* Y7Pd2S2 (No. 44), (010) facet, 7.4 Å film: r2SCAN+SOC calculated bandgap 0.00 eV
* Sc2Fe3Ir (No. 166), Fe-site Mn, 1 in 12: HSEsol mean density of states in a window of roughly ±0.4 eV centred on EF 0.309 states/eV per atom, DOS spin polarization near EF -18.77 %, cell spin magnetic moment 27.31 μB, largest on-site spin moment 3.346 μB
* tin arsenide (No. 194): r2SCAN-L mean density of states in a window of roughly ±0.2 eV centred on EF 0.250 states/eV per atom, mean Fermi velocity ⟨vF⟩ 10.16 10⁵ m/s
* ordered Si1.5Ge0.5C (No. 31), (100) facet, 6.2 Å film: HSE06 hybrid DFT calculated Eg^dir 0.987 eV